Simulation summary

1. gaseous Nb(NtBu)(OH)3⁺, doublet, cation of: (tert-butylimido)trihydroxoniobium: ωB97X-D3(BJ) maximum bond angle θ(O-Nb-O) 116 degrees
2. gaseous Nb(NtBu)(OH)3⁻, doublet, anion of: (tert-butylimido)trihydroxoniobium: ωB97X-D3(BJ) maximum bond angle θ(O-Nb-O) 119 degrees